Calculated properties

Q: What does DFT (r2SCAN) give for BaCuZn2 (R3m)?
A: The real part of the dielectric function at 633 nm is -11 and the dielectric loss factor ε″ at 633 nm wavelength is 11.

Q: What does r²SCAN+rVV10 give for LuSCl (Pmmn)?
A: The mean Bader atomic volume of lutetium is 13.6 Å^3, the mean Bader atomic volume of sulfur is 29.6 Å^3 and the mean Bader atomic volume of chlorine is 31.9 Å^3.

Q: What does DFT (r2SCAN) give for Mn5Pt6Ga (Immm)?
A: The Vzz at the Ga nucleus is -1.64 ×10²¹ V/m², the ηQ(Ga) is 0.49, the absolute value of eQV_zz/h at the gallium nucleus is 6.76 MHz and the max. NQR freq. (Ga) is 3.51 MHz.

Task: estimate the DFT (r2SCAN) result for Au8Al (I4/mmm).
Answer: Bader partial charge averaged over Au sites -0.22 e and Bader partial charge averaged over Al sites 1.77 e